* Pt4Ge3Si3 [P-6m2]: DFT (PBE) formation energy -0.4 eV/atom
* WCaBa2O6 [I4/m, No. 87]: DFT (PBEsol) formation energy -2.9 eV/atom
* NbVC2 [Imma, No. 74]: r2SCAN meta-GGA formation energy -0.6 eV/atom
* Sn2CuAu [P-3m1, No. 164], -1.2% strain applied along the [0001] axis: DFT (PBE) density of states N(E) averaged over approximately EF ± 0.2 eV 0.336 states/eV per atom, average vF 11.30 10⁵ m/s, strain energy 1.177 meV per atom, uniaxial stress σ (positive in tension) -1.367 GPa
* In2MgO4 [I4/mmm, No. 139], cell parameters taken from MgLa2O4: DFT (PBEsol) (remark: doubtful) density of states N(E) averaged over approximately EF ± 0.2 eV 0.074 states/eV per atom
* ZrTiSr2S6 [P4/mmm, No. 123]: DFT (PBE) calculated bandgap 0.0 eV
* AlB2N3 [Fmm2, No. 42]: rVV10 formation energy -1.1 eV/atom
* TiZrN2 [P4/mmm, No. 123], (001) biaxial strain, ε = -0.8%: PET-OMAD-S (machine-learned potential) strain energy 2.770 meV per atom, average in-plane stress (tensile positive) -5.314 GPa
* Zn3CdTe4 [P3m1, No. 156]: PET-MAD-S 1.6 (machine-learned potential) Voigt–Reuss–Hill shear modulus 20.55 GPa, Young's modulus E in the Hill approximation 53.35 GPa, C11 72.76 GPa, C12 31.28 GPa, C13 25.40 GPa, C33 87.69 GPa
* SnGeSe2 [Pmc2_1, No. 26], -2% strain applied along the [100] axis: DFT (PBE) effective mass of electrons 0.26 m_0
* NaCuNb2O6 [R3]: DFT (PBE) (remark: doubtful: it includes the strain energy of another functional's geometry) formation energy -2.1 eV/atom
* BP [F-43m], on the lattice of BAs: DFT (PBEsol) mean clamped-ion dielectric constant 9.519, static refractive index n(0) averaged over directions 3.085, ne − no 0.000 [lab value: unstrained BP (F-43m): refractive index = 3.25 (at 589 nm); unstrained BP (zincblende, F-43m): electronic permittivity = 8.6]